At the ωB97M-V//ωB97X-D3(BJ) level, the gas-phase ion-pair formation e⁻ + HfCl2(NMe2)2 → HfCl(NMe2)2⁺ + Cl⁻ + e⁻ (remark: not checked against measurements) shows a thermochemical threshold at 0 K of 7.91 eV. According to PBE0-D3(BJ)//ωB97X-D3(BJ), the gas-phase dissociative ionization e⁻ + SnCl3(StBu) → SnCl2(StBu) + Cl⁺ + 2 e⁻ (remark: not checked against measurements) has a thermochemical threshold at 0 K of 16.50 eV. At the ωB97M-V//ωB97X-D3(BJ) level, dissociative electron attachment to gas-phase W(NO) giving NO⁻ and W (remark: not checked against measurements; a ground state's spin is unsure; spin-contaminated) shows a thermochemical threshold at 0 K of 2.57 eV. At the B2GP-PLYP-D3(BJ)//ωB97X-D3(BJ) level, the gas-phase dissociative ionization e⁻ + SbMe2(SMe) → SbMe2 + SMe⁺ + 2 e⁻ (remark: not checked against measurements) shows a thermochemical threshold at 0 K of 11.66 eV. According to B2GP-PLYP-D3(BJ)//ωB97X-D3(BJ), the gas-phase dissociative ionization e⁻ + Sn(OH)(dmamp) → Sn(OH)⁺ + dmamp + 2 e⁻ (dmamp: 1-dimethylamino-2-methyl-2-propoxo) (remark: not checked against measurements) has a thermochemical threshold at 0 K of 11.08 eV. According to ωB97M-V//ωB97X-D3(BJ), the gas-phase dissociative electron attachment e⁻ + AlH(NEtMe) → Al(NEtMe) + H⁻ (remark: not checked against measurements) has a thermochemical threshold at 0 K of 0.85 eV. According to CCSD(T)//ωB97X-D3(BJ), the gas-phase ion-pair formation e⁻ + GaMe2(O2CH) → GaMe(O2CH)⁺ + CH3⁻ + e⁻ (remark: not checked against measurements) has a thermochemical threshold at 0 K of 10.01 eV. According to B2GP-PLYP-D3(BJ)//ωB97X-D3(BJ), gas-phase dissociative attachment (e + Ir(PF3)2 → PF3 + Ir(PF3)⁻) (remark: not checked against measurements; a ground state's spin is unsure) has a thermochemical threshold at 0 K of 0.20 eV. According to r2SCAN-D4//ωB97X-D3(BJ), the gas-phase DEA reaction BClBr + e⁻ → BCl⁻ + Br (remark: not checked against measurements) has a thermochemical threshold at 0 K of 2.96 eV. According to CCSD(T)//ωB97X-D3(BJ), the gas-phase dissociative ionization e⁻ + AlH(NHtBu) → AlH + NHtBu⁺ (rearranged) + 2 e⁻ (remark: not checked against measurements) has a thermochemical threshold at 0 K of 7.84 eV. At the B2GP-PLYP-D3(BJ)//ωB97X-D3(BJ) level, neutral loss of PF3 on electron ionization of gaseous Ni(CO)(PF3) (products: Ni(CO)⁺ + PF3 + 2 e⁻) (remark: not checked against measurements) shows a thermochemical threshold at 0 K of 10.43 eV. According to CCSD(T)//ωB97X-D3(BJ), the gas-phase dissociative ionization e⁻ + AlH3(OMe2) → AlH2(OMe2)⁺ + H + 2 e⁻ (remark: not checked against measurements) has a thermochemical threshold at 0 K of 8.95 eV. According to PBE0-D3(BJ)//ωB97X-D3(BJ), the formation of the CHF2⁺/CH2⁻ ion pair in electron collisions with free CHF2CH2 molecules (parent molecule: 2,2-difluoroethyl radical) (remark: not checked against measurements) has a thermochemical threshold at 0 K of 12.55 eV. According to ωB97M-V//ωB97X-D3(BJ), the gas-phase dissociative electron attachment e⁻ + NEt → CH3CHN⁻ + H (parent molecule: ethylnitrene) (remark: not checked against measurements) has a thermochemical threshold at 0 K of 0.70 eV. At the PBE0-D3(BJ)//ωB97X-D3(BJ) level, the gas-phase dissociative ionization e⁻ + GeH(OMe)2 → GeH(OMe)⁺ + OCH3 + 2 e⁻ (remark: not checked against measurements) shows a thermochemical threshold at 0 K of 10.74 eV. According to PBE0-D3(BJ)//ωB97X-D3(BJ), the electron-induced heterolytic cleavage AsFBr → AsBr⁺ + F⁻ in the gas phase (remark: not checked against measurements) has a thermochemical threshold at 0 K of 9.79 eV.